Calculated properties

When Y8ON in C2 (+1.5% isotropic strain within the (010) plane) is calculated with r2SCAN meta-GGA, the longest N bond length in the first coordination shell is 2.197 Å and the strain along the (010) plane normal is -1.696 %. We ran HSE06+D3 on C6H11NO5 in P1 (pressurized to 2 GPa) and found that its longest N bond length in the first coordination shell is 1.051 Å and its volume change is -6.688 %. We ran r2SCAN+D3(BJ) on GaAlNBi in Pmn21 and found that its longest N bond length in the first coordination shell is 1.987 Å. When MnNF in Pmn21 (pressurized to 2 GPa) is calculated with r2SCAN meta-GGA, the longest N bond length in the first coordination shell is 1.828 Å and the volume change is -1.276 %. We ran r2SCAN meta-GGA on Hf3Zr2N4 in C2/m (+2.4% isotropic strain within the (001) plane) and found that its longest N bond length in the first coordination shell is 2.342 Å and its strain along the (001) plane normal is -1.834 %. We ran r2SCAN meta-GGA on WMo3N4 in C2/m (+2% uniaxial strain parallel to [001]) and found that its longest N bond length in the first coordination shell is 2.246 Å and its avg. transverse strain εT is -0.455 %. When C16H8N2 in P-1 (pressurized to 3 GPa) is calculated with HSE06+D3, the longest N bond length in the first coordination shell is 1.155 Å and the volume change is -14.87 %. When SbNSe in P21/c (+2% isotropic strain within the (001) plane) is calculated with rev-vdW-DF2, the longest N bond length in the first coordination shell is 1.113 Å and the strain along the (001) plane normal is -1.156 %. When LaHfNO2 in Pmma is calculated with r2SCAN meta-GGA, the longest N bond length in the first coordination shell is 2.048 Å. We ran HSE06 hybrid DFT on InB3N4 in Amm2 (+0.75% isotropic strain within the (010) plane) and found that its longest N bond length in the first coordination shell is 1.504 Å and its strain along the (010) plane normal is -0.707 %. We ran r2SCAN meta-GGA on Hg3WN4 in I-42m (-1% uniaxial strain parallel to [001]) (remark: doubtful: a label or description may not fit the structure that was computed) and found that its longest N bond length in the first coordination shell is 1.881 Å. We ran HSE06+D3 on C14H18Ag2Cl4N2 in C2/m (+1.5% biaxial strain in the (001) plane) and found that its longest N bond length in the first coordination shell is 1.347 Å and its strain along the (001) plane normal is -0.729 %. When C10H14MgN4O8 in P-1 is calculated with HSE06+D3, the longest N bond length in the first coordination shell is 1.327 Å. We ran HSE06+D3 on C4H8N2O4 in C2/m (at 6 GPa) and found that its longest N bond length in the first coordination shell is 1.029 Å and its volume change is -16.09 %. When C10H12Cl2AgN4O2 in P-1 (pressurized to 6 GPa) is calculated with r2SCAN+D3(BJ), the longest N bond length in the first coordination shell is 1.331 Å and the volume change is -18.19 %. We ran r2SCAN+D3(BJ) on C3H6N8O in P21/c (at 2 GPa) and found that its longest N bond length in the first coordination shell is 1.384 Å and its volume change is -8.300 %. We ran HSE06+D3 on C12H8N2O4 in P-1 and found that its longest N bond length in the first coordination shell is 1.338 Å. When C10H6N4O4 in Fmmm (pressurized to 0.5 GPa) is calculated with r2SCAN+D3(BJ), the longest N bond length in the first coordination shell is 1.053 Å and the volume change is -2.466 %. When C4H6I2N2Zn in Cmcm (pressurized to 2 GPa) is calculated with HSE06+D3, the longest N bond length in the first coordination shell is 1.148 Å and the volume change is -14.86 %. When Hf3Zr2CrN6 in P2/m (-1% uniaxial strain along [100]) is calculated with DFT (PBEsol), the longest N bond length in the first coordination shell is 2.303 Å and the avg. transverse strain εT is 0.333 %.